Calculated properties

BiAlBa$_2$As (P2$_1$/m) by r2SCAN+rVV10 -> bare conduction-electron plasma energy E$_p$ 2.59 eV, lowest principal unscreened plasma frequency 0.83 eV, lowest volume plasmon energy E$_p$ 10.63 eV, absorptance averaged over the solar spectrum in the opaque limit 65 %, luminous transmittance of a 10 nm thick film 51 %, width of the energy range where the principal components of Re ε differ in sign 0.67 eV